Calculated properties

Task: estimate the DFT-r2SCAN result for CaTa₂O₃(PO₄)₂ in C2/c, No. 15.
Answer: total (electronic + ionic) dielectric constant 15.3

Task: estimate the DFT-r2SCAN result for ordered Ba₀.₇₅Sr₀.₂₅MgF₄ in Cm, No. 8 (remark: signs depend on the cell's orientation).
Answer: frequency-doubling coefficient d12 -0.07 pm/V, frequency-doubling coefficient d33 -0.03 pm/V, frequency-doubling coefficient d11 0.02 pm/V, frequency-doubling coefficient d32 0.02 pm/V, frequency-doubling coefficient d13 0.01 pm/V and frequency-doubling coefficient d31 0.01 pm/V

Task: estimate the DFT-r2SCAN result for LiHoP4O12 in C2/c (at 300 K).
Answer: a-axis κph within one 100 nm crystallite 2.2 W/m·K, b-axis lattice thermal conductivity of a single 100 nm grain 2.2 W/m·K and c-axis lattice thermal conductivity of a single 100 nm grain 1.9 W/m·K

Task: estimate the DFT-r2SCAN result for CuPtF6 in P-1.
Answer: mean onsite force constant of the copper atoms 205 N/m, mean onsite force constant of the platinum atoms 802 N/m and mean onsite force constant of the fluorine atoms 158 N/m